First-principles data

chromium molybdenum oxide CrMoO6 [P4/mmm, #123] by SevenNet-0 (machine-learned potential) -> volume 13.4 Å^3/atom
HgZnSe2 [P3m1], +1% uniaxial strain along [0001] by DFT-PBE -> volume 27.6 Å^3/atom
ordered Mg0.5Zn0.5Al2O4 [F-43m, #216] by PW91 -> volume 9.8 Å^3/atom
magnesium tin nitride MgSnN2 [R3m, #160] by DFT (LDA) -> volume 13.7 Å^3/atom